band alignment (HSE06, as a correction to r2SCAN) predicts that double perovskite Ca₂GaTaO₆(001) surface (against: SiC) (remark: from the mean of two faces 2.0 eV apart; about 1.8 eV more on a face of like energy) has a HSE06 VBO for holes coming from cubic SiC of 0.10 eV and a HSE06 minimum band offset with respect to cubic SiC of 0.10 eV.